Simulation summary

Q: What does LAK on r²SCAN geometries give for an O atom (bonded to 2 In and 1 Ga at 1.82 to 2.22 Å) in amorphous multicomponent oxide with In, Ga and Zn cations in a mole ratio of 4:1:1 (defect-free, quenched sample 7) (remark: such values missed their lab check; a learned potential made the glass)?
A: The ¹⁷O quadrupole coupling C_Q (eQV_zz/h) is 4.36 MHz.

Q: What does r²SCAN give for an O atom (bonded to 2 In, 1 Ga and 1 Zn; 3.88 Å from the defect) at interstitial H (charge -1; as H on metal; nearest metals In at 1.8 Å, Ga at 1.9 Å, Ga at 2.7 Å, Ga at 3.2 Å and In at 3.2 Å) in amorphous In-Ga-Zn oxide (In:Ga:Zn = 2:1:1) (remark: such values missed their lab check; a learned potential made the glass; the structure isn't a minimum in HSE06; usually not the lowest form at this charge; includes a lasting rearrangement of the glass)?
A: The ¹⁷O quadrupole coupling C_Q (eQV_zz/h) is 2.41 MHz and the EFG tensor asymmetry is 0.09.

Task: estimate the LAK on r²SCAN geometries result for an O atom (bonded to 1 Ga and 2 Zn at 1.83 to 1.95 Å) in amorphous Ga-Zn-O with Ga:Zn = 1:1 (defect-free, quenched sample 3) (remark: such values missed their lab check; a learned potential made the glass).
Answer: ¹⁷O quadrupole coupling C_Q (eQV_zz/h) 5.37 MHz

Task: estimate the r²SCAN result for an O atom (bonded to 1 In and 2 Zn; 2.95 Å from the defect) at an O vacancy holding one H (charge +1; as H on metal; the missing O was bonded to 1 In and 3 Zn; nearest metals Zn at 2.0 Å, Zn at 2.1 Å, In at 2.4 Å, Zn at 2.8 Å and Zn at 3.4 Å) in amorphous In-Zn oxide (In:Zn = 1:3) (remark: such values missed their lab check; a learned potential made the glass; the sign means little, as η is near 1).
Answer: ¹⁷O quadrupole coupling C_Q (eQV_zz/h) -3.70 MHz and EFG tensor asymmetry 0.99

Task: estimate the r²SCAN with semicore states result for an O atom (bonded to 3 In at 2.08 to 2.16 Å) in amorphous In2O3 (defect-free, quenched sample 6) (remark: such values missed their lab check; a learned potential made the glass).
Answer: ¹⁷O quadrupole coupling C_Q (eQV_zz/h) 6.41 MHz

Q: What does LAK on r²SCAN geometries give for an O atom (bonded to 2 In and 1 Ga at 1.81 to 2.17 Å) in a-InGaZnO₄ cooled at a rate of 3 × 10¹² K/s (defect-free, quenched sample 6) (remark: such values missed their lab check; a learned potential made the glass)?
A: The ¹⁷O quadrupole coupling C_Q (eQV_zz/h) is 3.77 MHz.

Q: What does r²SCAN give for an O atom (bonded to 1 In and 2 Ga; 3.84 Å from the defect) at interstitial H (charge -1; as a hydroxyl; nearest metals Ga at 2.4 Å, In at 2.5 Å, In at 2.6 Å, Ga at 3.1 Å and In at 3.2 Å) in amorphous In-Ga-O with In:Ga = 1:1 (remark: such values missed their lab check; a learned potential made the glass; metals trap two of the electrons, and in HSE06 such forms are almost never as stable as charge +1; includes a lasting rearrangement of the glass)?
A: The ¹⁷O quadrupole coupling C_Q (eQV_zz/h) is 3.86 MHz and the EFG tensor asymmetry is 0.29.

Q: What does HSE06 on r²SCAN geometries give for an O atom (neighbours Ga at 1.89 Å (which has 4 O), Ga at 1.93 Å (4 O), Zn at 2.04 Å (4 O), Zn at 2.12 Å (4 O); 2.56 Å from the defect) at an O vacancy holding one H (charge +1; as H on metal; the missing O was bonded to 2 Ga and 1 Zn; nearest metals Ga at 1.7 Å, Zn at 2.2 Å, Ga at 2.9 Å, Ga at 3.0 Å and Zn at 3.3 Å) in amorphous multicomponent oxide with In, Ga and Zn cations in a mole ratio of 1:2:1 (remark: such values missed their lab check; a learned potential made the glass; includes a lasting rearrangement of the glass; the sign means little, as η is near 1)?
A: The ¹⁷O quadrupole coupling C_Q (eQV_zz/h) is 3.27 MHz and the EFG tensor asymmetry is 0.89.

Q: What does HSE06 on r²SCAN geometries give for an O atom (bonded to 3 In; 2.72 Å from the defect) at an O vacancy with one H 4.3 Å away (charge -1; as H on metal; the missing O was bonded to 2 In and 1 Ga; the metals nearest to the vacant site are In at 1.8 Å, In at 2.0 Å, In at 2.2 Å, In at 2.3 Å and In at 3.8 Å) in amorphous In-Ga-O with In:Ga = 2:1 (remark: such values missed their lab check; a learned potential made the glass; it may ionize in a larger cell; metals trap two of the electrons, and in HSE06 such forms are almost never as stable as charge +1)?
A: The ¹⁷O quadrupole coupling C_Q (eQV_zz/h) is 6.17 MHz.

Q: What does r²SCAN give for an O atom (bonded to 3 Ga; 3.52 Å from the defect) at an O vacancy (charge +2; the missing O was bonded to 2 In and 2 Ga; nearest metals Ga at 2.2 Å, In at 2.4 Å, In at 2.5 Å, Ga at 3.0 Å and Ga at 3.3 Å) in amorphous In-Ga-Zn oxide (In:Ga:Zn = 2:3:1) (remark: such values missed their lab check; a learned potential made the glass)?
A: The ¹⁷O quadrupole coupling C_Q (eQV_zz/h) is 5.62 MHz and the EFG tensor asymmetry is 0.09.

Q: What does HSE06 on r²SCAN geometries give for an O atom (bonded to 2 Ga; 3.69 Å from the defect) at an O vacancy holding one H (charge +1; as H on metal; the missing O was bonded to 3 Ga; nearest metals Ga at 1.8 Å, Ga at 2.3 Å, Ga at 3.1 Å, Zn at 3.1 Å and Ga at 3.5 Å) in amorphous Ga-Zn-O with Ga:Zn = 5:1 (remark: such values missed their lab check; a learned potential made the glass)?
A: The ¹⁷O quadrupole coupling C_Q (eQV_zz/h) is -5.53 MHz.

Q: What does LAK on r²SCAN geometries give for an O atom (bonded to 3 In; 1.70 Å from the defect) at interstitial H (charge -1; as a hydroxyl; nearest metals In at 2.6 Å, In at 2.6 Å, In at 3.0 Å, In at 3.0 Å and Ga at 3.2 Å) in amorphous In-Ga-O with In:Ga = 3:1 (remark: such values missed their lab check; a learned potential made the glass; it may ionize in a larger cell; metals trap two of the electrons, and in HSE06 such forms are almost never as stable as charge +1; includes a lasting rearrangement of the glass)?
A: The ¹⁷O quadrupole coupling C_Q (eQV_zz/h) is 3.15 MHz.

Q: What does HSE06 on r²SCAN geometries give for an O atom (neighbours Ga at 1.85 Å (which has 4 O), Zn at 1.94 Å (4 O), Zn at 1.99 Å (4 O); 2.36 Å from the defect) at an O vacancy (charge +2; the missing O was bonded to 1 Ga and 2 Zn; nearest metals Zn at 2.0 Å, Zn at 2.7 Å, Ga at 2.7 Å, Zn at 2.8 Å and Zn at 3.0 Å) in amorphous Ga-Zn-O with Ga:Zn = 1:5 (remark: such values missed their lab check; a learned potential made the glass; includes a lasting rearrangement of the glass)?
A: The ¹⁷O quadrupole coupling C_Q (eQV_zz/h) is 5.62 MHz and the EFG tensor asymmetry is 0.47.

Task: estimate the LAK on r²SCAN geometries result for an O atom (bonded to 2 Ga and 1 Zn; to 2 Ga and 2 Zn without the defect; 2.93 Å from the defect) at an O vacancy holding two H (charge 0; as two H on metals; the missing O was bonded to 1 In, 1 Ga and 1 Zn; nearest metals Zn at 2.1 Å, Ga at 2.2 Å, In at 2.6 Å, Ga at 2.8 Å and Zn at 3.1 Å) in amorphous multicomponent oxide with In, Ga and Zn cations in a mole ratio of 1:4:1 (remark: such values missed their lab check; a learned potential made the glass).
Answer: ¹⁷O quadrupole coupling C_Q (eQV_zz/h) 4.52 MHz

Task: estimate the HSE06 on r²SCAN geometries result for an O atom (bonded to 3 Ga; 2.43 Å from the defect) at interstitial H (charge -1; as H on metal; nearest metals Ga at 1.6 Å, Ga at 2.3 Å, Ga at 2.4 Å, Ga at 2.8 Å and Ga at 3.0 Å) in amorphous In-Ga-O with In:Ga = 1:5 (remark: such values missed their lab check; a learned potential made the glass; usually not the lowest form at this charge).
Answer: ¹⁷O quadrupole coupling C_Q (eQV_zz/h) 5.92 MHz

Task: estimate the r²SCAN result for an O atom (bonded to 1 In, 2 Ga and 1 Zn; to 2 Ga and 1 Zn without the defect; 2.40 Å from the defect) at interstitial H (charge -1; as H on metal; nearest metals Ga at 1.7 Å, Zn at 1.8 Å, Zn at 2.3 Å, Ga at 2.4 Å and Ga at 3.5 Å) in amorphous multicomponent oxide with In, Ga and Zn cations in a mole ratio of 1:1:2 (remark: such values missed their lab check; a learned potential made the glass; usually not the lowest form at this charge).
Answer: ¹⁷O quadrupole coupling C_Q (eQV_zz/h) 1.92 MHz and EFG tensor asymmetry 0.81